{"formula": "ordered GaSb₀.₂₅P₀.₇₅", "sg": "Amm2, orthorhombic", "xc": "DD-r²SCANH with spin-orbit coupling", "DD-r²SCANH direct–fundamental gap difference E_g,dir − E_g [eV]": 0.00}
{"formula": "ordered Ga₀.₂Al₀.₈Sb", "sg": "Imm2, orthorhombic", "xc": "DD-r²SCANH with spin-orbit coupling", "DD-r²SCANH direct–fundamental gap difference E_g,dir − E_g [eV]": 0.28}
{"formula": "MgSc₂O₄", "sg": "Fd3̄m, cubic", "xc": "DD-r²SCANH", "DD-r²SCANH direct–fundamental gap difference E_g,dir − E_g [eV]": 0.00}
{"formula": "scheelite-type silver(I) perrhenate", "xc": "DD-r²SCANH with spin-orbit coupling", "DD-r²SCANH direct–fundamental gap difference E_g,dir − E_g [eV]": 0.14}